DFT results

PET-OMat-S (machine-learned potential) predicts that tetragonal MnHg2MgTe4 [P-4m2, tetragonal] (remark: not the ground state; without LO-TO splitting) has a top optical phonon of 252 cm⁻¹.
GGA-PBEsol predicts that monoclinic Sc4Se3STe2 [C2, monoclinic] (+2% (010) biaxial strain, out-of-plane dimension fixed) (remark: without LO-TO splitting) has a top optical phonon of 282 cm⁻¹.
r2SCAN meta-GGA predicts that monoclinic Ga2Ag2S3Te [C2, monoclinic] (biaxially strained by -1.5% in the (001) plane) (remark: without LO-TO splitting) has a top optical phonon of 351 cm⁻¹.
r²SCAN+rVV10 gives TiMoSi2 [Pmm2] (remark: without LO-TO splitting) a top optical phonon of 441 cm⁻¹.
r2SCAN meta-GGA gives tetragonal bismuth oxyselenide (Bi2O2Se) [I4/mmm, tetragonal] (biaxially strained by +1.5% in the (110) plane) (remark: without LO-TO splitting) a top optical phonon of 443 cm⁻¹.
PET-OMat-S+D3(BJ) (machine-learned potential) gives cubic TlRhTiMg [F-43m, cubic] (remark: without LO-TO splitting) a top optical phonon of 298 cm⁻¹.
PET-OMat-S (machine-learned potential) gives D022 Ni3Ta [I4/mmm, tetragonal] (remark: without LO-TO splitting) a top optical phonon of 243 cm⁻¹.
r2SCAN meta-GGA predicts that orthorhombic Hg2CdS2Se [Cmc21, orthorhombic] (remark: without LO-TO splitting) has a top optical phonon of 278 cm⁻¹.